Calculated properties

The (10-10) face of magnesium zinc selenide MgZnSe2 (R-3m) (film thickness 5.5 Å) was studied in PBEsol+D3(BJ), where its electron affinity (EA) equals 4.2 eV.
the iron nickel boride Fe3NiB4 (Pm) was studied in DFT-PBE, where its density of states within about 0.4 eV of the Fermi energy equals 0.621 states/eV per atom, its spin polarization ratio near the Fermi energy equals -51.81 % and its maximum site-projected spin moment equals 0.937 Bohr magnetons.
Within DFT (LDA), the (110) face of anatase hafnium oxide (film thickness 5.7 Å) (remark: doubtful: it includes the strain energy of another functional's geometry) is found to have a surface energy of 1.8 J m-2.
Within DFT (LDA), a neutral B vacancy (site 1 of 2) in BN (P-6m2) (48-atom cell) is found to have a net spin magnetization integrated over the cell of 3 Bohr magnetons and a maximum site-projected spin moment of 0.726 Bohr magnetons.
Within DFT-HSE06, the cesium chromium sulfide CsCrS2 (R-3m) is found to have a computed energy gap of 2.4 eV.
Within DFT-PBEsol, cesium incorporated on the barium sublattice in barium magnesium zinc silicide BaMg2Zn2Si3 (P-4m2) (on 1 of 4 sublattice sites) is found to have an a-axis length of 4.477 Å, a unit-cell parameter c of 8.157 Å, an average of the 16 shortest interatomic distances from the doping site of 3.421 Å and a change in average atomic volume of 1.084 %.
Within PET-MAD-S 1.6 (machine-learned potential), a neutral arsenic vacancy defect in sodium copper arsenide NaCuAs (P63/mmc) (24-atom supercell, referenced to the pure elements) is found to have an E_f of 1.9 eV.
Al5GaAsP5 (Pmm2) was studied in GFN1-xTB (tight binding), where its modulus of rigidity (Hill average) equals 36.15 GPa, its Young's modulus (Voigt–Reuss–Hill average) equals 92.37 GPa, its maximum zone-centre vibrational frequency of the computational cell equals 413.6 cm^-1 and its excess enthalpy over a mechanical mixture of Pmm2 GaAl5As6 and Pmm2 GaAl5P6 equals -15.54 meV per atom.
MoWTi2Se4Te3S (Pm) was studied in DFT (LDA) (remark: doubtful: it includes the strain energy of another functional's geometry), where its excess enthalpy over a mechanical mixture of Pm W3MoSe4Te3S and Pm Ti3MoSe4Te3S equals 25.20 meV per atom.
Ge2SSe (Pm) was studied in DFT (LDA), where its electron effective mass equals 0.24 m₀.
Boron incorporated on the carbon sublattice (site 3 of 3) in Si6C5Ge (Pmm2) (with 10% boron) was studied in DFT-PBEsol, where its density of states within about 0.4 eV of the Fermi energy equals 0.055 states/eV per atom.
RbYCdAs2 (Cmc21) was studied in PBE+rVV10L (remark: doubtful), where its electron effective mass equals 0.34 m₀.